MoN (space group Pnma), dissolved Sc, rich limits set by the pure elements or spontaneous vacancies, ignoring other compounds; optB86b-vdW on r2SCAN geometries (remark: the same calculation in r2SCAN missed its lab check; the perfect host can distort, which makes this less sure; this route is in doubt); Mo-rich equilibrium activation enthalpy of diffusion via V_Mo, with its most stable site as the zero of energy 3.80 eV; equilibrium activation energy Q for diffusion via Mo vacancies in the N-rich limit, measured from its lowest-energy site 2.73 eV
MoC (space group No. 187), Au impurity, element-rich limits at μ_i = μ_i(pure element) or where a vacancy formation energy reaches zero, other compounds neglected; optB86b-vdW on r2SCAN geometries (remark: the same calculation in r2SCAN missed its lab check); Mo-rich equilibrium activation enthalpy of diffusion via V_Mo, with its most stable site as the zero of energy 8.65 eV; equilibrium activation energy Q for diffusion via Mo vacancies in the C-rich limit, measured from its lowest-energy site 8.20 eV